1. IrCu (P-6m2, hexagonal), +0.75% biaxial strain in the (0001) plane: DFT-PBEsol a 2.674 Å, c-axis length 4.250 Å, mass density 16.14 g cm⁻³, mean NN distance 2.627 Å, shortest bond length from Cu to its first coordination sphere 2.627 Å, maximum first-shell bond length around copper 2.674 Å
2. zinc blende cadmium monosulfide (F-43m, cubic): DFT-PBEsol a 5.835 Å, mass density 4.831 g cm⁻³, mean NN distance 2.526 Å, shortest bond length from Cd to its first coordination sphere 2.526 Å, maximum first-shell bond length around cadmium 2.526 Å [expt.: a = 5.81 Å (cubic), density 4.835 g/cm³ (hawleyite, X-ray density)]
3. ScZrCu2 (Pm, monoclinic): DFT-PBEsol a 3.251 Å, cell length b 4.264 Å, c-axis length 4.912 Å, mass density 6.493 g cm⁻³, mean NN distance 2.632 Å, lattice angle β of the conventional cell 98.67 °
4. VNbO4 (Pmma, orthorhombic), spins ferromagnetic: DFT-PBEsol a 3.894 Å, cell length b 6.130 Å, c-axis length 8.837 Å, mass density 3.272 g cm⁻³, mean NN distance 1.858 Å
5. CaMgAsI (Pmm2, orthorhombic): DFT-PBEsol a 4.498 Å, cell length b 4.714 Å, c-axis length 6.749 Å, mass density 3.089 g cm⁻³, mean NN distance 2.720 Å, shortest bond length from I to its first coordination sphere 3.059 Å
6. NaLi2H3 (P-3m1), +2% uniaxial strain along [11-20]: DFT-PBEsol a 3.033 Å, c-axis length 7.417 Å, mass density 1.108 g cm⁻³, mean NN distance 2.097 Å, shortest bond length from Li to its first coordination sphere 2.060 Å, maximum first-shell bond length around lithium 2.105 Å
7. Co2NiGe6 (P-3m1, trigonal), at 6 GPa: DFT (LDA) a 3.892 Å, c-axis length 9.458 Å, mass density 8.194 g cm⁻³, mean NN distance 2.355 Å, shortest bond length from Ni to its first coordination sphere 2.387 Å, maximum first-shell bond length around nickel 2.417 Å
8. Na3Li2CoF8 (R-3m, rhombohedral): PBE+U a 6.204 Å, c-axis length 16.08 Å
9. WMo3Te8 (Pm), -1% biaxial strain in the (001) plane: PBE+D3(BJ) a 6.247 Å, cell length b 3.434 Å, c-axis length 13.44 Å, mass density 8.619 g cm⁻³, mean NN distance 2.724 Å, shortest bond length from W to its first coordination sphere 2.701 Å
10. ScZrCo2In (Cmmm, orthorhombic): DFT (LDA) a 9.663 Å, cell length b 9.947 Å, c-axis length 3.296 Å, mass density 7.734 g cm⁻³, mean NN distance 2.540 Å, shortest bond length from Co to its first coordination sphere 2.333 Å
11. Hf2Mo3C5 (R-3m, rhombohedral), +1% biaxial strain in the (0001) plane: DFT-PBEsol a 3.150 Å, c-axis length 38.38 Å, mass density 10.65 g cm⁻³, mean NN distance 2.207 Å, shortest bond length from C to its first coordination sphere 2.186 Å, maximum first-shell bond length around carbon 2.266 Å
12. ordered Na0.5Li0.5Pd3 (C2/m, monoclinic), +1% biaxial strain in the (001) plane: DFT-r2SCAN a 8.955 Å, cell length b 3.923 Å, c-axis length 7.666 Å, mass density 9.163 g cm⁻³, mean NN distance 2.703 Å, shortest bond length from Li to its first coordination sphere 2.671 Å
13. Hf3Ta3C4 (P-3m1, trigonal), at 5 GPa: DFT-PBEsol a 3.153 Å, c-axis length 15.71 Å, mass density 13.83 g cm⁻³, mean NN distance 2.179 Å, average Hf-site bond length (first coordination sphere) 2.228 Å
14. NaFeO2 (C2/m): DFT-PBE a 5.374 Å, cell length b 3.013 Å, c-axis length 5.667 Å, mass density 4.236 g cm⁻³, mean NN distance 2.128 Å, lattice angle β of the conventional cell 108.7 ° [expt.: NaFeO2 (phase not stated): density 4.05 g/cm³]
15. TiNbSiGe (Pmmm): DFT-PBEsol a 3.578 Å, cell length b 4.592 Å, c-axis length 7.535 Å, mass density 6.480 g cm⁻³, mean NN distance 2.579 Å, shortest bond length from Ge to its first coordination sphere 2.555 Å
16. Ag3CuNi2Sn2 (Pm, monoclinic), +1% uniaxial strain along [001]: DFT-r2SCAN a 5.119 Å, cell length b 4.436 Å, c-axis length 5.628 Å, mass density 9.644 g cm⁻³, mean NN distance 2.673 Å, shortest bond length from Cu to its first coordination sphere 2.668 Å
17. La2RuAlO6 (P4/mmm, tetragonal), at 6 GPa: DFT-PBEsol a 3.822 Å, c-axis length 7.629 Å, mass density 7.477 g cm⁻³, mean NN distance 2.040 Å, shortest bond length from Al to its first coordination sphere 1.826 Å, maximum first-shell bond length around aluminum 1.911 Å
18. ordered In0.75Al0.25Sb0.5As0.5 (C2, monoclinic), -0.8% biaxial strain in the (100) plane: DFT-r2SCAN a 13.91 Å, cell length b 6.186 Å, c-axis length 6.178 Å, mass density 5.312 g cm⁻³, mean NN distance 2.590 Å, shortest bond length from In to its first coordination sphere 2.649 Å
19. Ga2NP (Cm, monoclinic), -1% uniaxial strain along [100]: DFT-PBEsol a 18.01 Å, cell length b 3.512 Å, c-axis length 5.780 Å, mass density 5.027 g cm⁻³, mean NN distance 2.055 Å, shortest bond length from P to its first coordination sphere 2.269 Å
20. AlBN2 (Amm2): rev-vdW-DF2 a 6.116 Å, cell length b 2.790 Å, c-axis length 15.00 Å, mass density 2.562 g cm⁻³, mean NN distance 1.560 Å
21. V2WMoS8 (P-6m2), -0.75% biaxial strain in the (0001) plane: rev-vdW-DF2 a 3.141 Å, c-axis length 24.26 Å, mass density 5.113 g cm⁻³, mean NN distance 2.375 Å, shortest bond length from V to its first coordination sphere 2.345 Å, maximum first-shell bond length around vanadium 2.346 Å
22. ordered InTe0.5Se0.25S0.25 (P3m1, trigonal): PBE+D3(BJ) a 4.143 Å, c-axis length 17.00 Å, mass density 5.425 g cm⁻³, mean NN distance 2.727 Å, shortest bond length from S to its first coordination sphere 2.606 Å, maximum first-shell bond length around sulfur 2.606 Å
23. AuCu5Sn4Bi2 (Cm, monoclinic), -0.75% biaxial strain in the (001) plane: DFT-r2SCAN a 22.19 Å, cell length b 4.215 Å, c-axis length 5.170 Å, mass density 9.666 g cm⁻³, mean NN distance 2.644 Å, shortest bond length from Au to its first coordination sphere 2.578 Å
24. La2FeScO6 (R-3, rhombohedral), +3% uniaxial strain along [0001]: DFT-PBE (remark: doubtful: the cells may be in different spin or electronic states, so their differences needn't come from the stated change) a 5.646 Å, mass density 6.200 g cm⁻³, mean NN distance 2.081 Å, shortest bond length from La to its first coordination sphere 2.399 Å, maximum first-shell bond length around lanthanum 2.399 Å, mean transverse strain ε_trans 0.167 %
25. MoMnPb2Sn2 (C222, orthorhombic): DFT-PBE a 5.756 Å, cell length b 9.960 Å, c-axis length 13.95 Å
26. ordered Hf0.5Ti0.5NiSn (Pmn2_1, orthorhombic), +4.5% biaxial strain in the (100) plane: DFT-PBE a 4.137 Å, cell length b 8.917 Å, c-axis length 6.321 Å, mass density 8.278 g cm⁻³, mean NN distance 2.613 Å, shortest bond length from Hf to its first coordination sphere 2.617 Å
27. InAlBN3 (P3m1, trigonal): DFT-PBE a 3.108 Å, c-axis length 15.46 Å, mass density 4.996 g cm⁻³, mean NN distance 1.794 Å
28. Ti4S5Se3 (P3m1), P3m1 order with 25% unlike pairs: PBE+D3(BJ) a 3.361 Å, c-axis length 23.73 Å, mass density 4.211 g cm⁻³, mean NN distance 2.470 Å
29. TaMo3S8 (Pmm2), -1.6% uniaxial strain along [001]: r2SCAN+D3(BJ) a 3.227 Å, cell length b 12.22 Å, c-axis length 5.480 Å, mass density 5.571 g cm⁻³, mean NN distance 2.402 Å, shortest bond length from Ta to its first coordination sphere 2.430 Å
30. Ba3Sn2Te7 (I4/mmm), at 2 GPa: DFT-PBEsol a 5.446 Å, c-axis length 27.73 Å, mass density 6.229 g cm⁻³, mean NN distance 2.976 Å, shortest bond length from Te to its first coordination sphere 2.708 Å, maximum first-shell bond length around tellurium 3.174 Å
31. Co5Pd3Si2Ge2 (Pmm2, orthorhombic): DFT-PBE a 3.966 Å, cell length b 5.258 Å, c-axis length 7.270 Å, mass density 8.931 g cm⁻³, mean NN distance 2.375 Å, shortest bond length from Co to its first coordination sphere 2.217 Å
32. Co3NiSi8 (Cmmm), -4.5% biaxial strain in the (001) plane: DFT-PBEsol a 7.199 Å, cell length b 10.17 Å, c-axis length 3.896 Å, mass density 5.359 g cm⁻³, mean NN distance 2.223 Å, shortest bond length from Co to its first coordination sphere 2.216 Å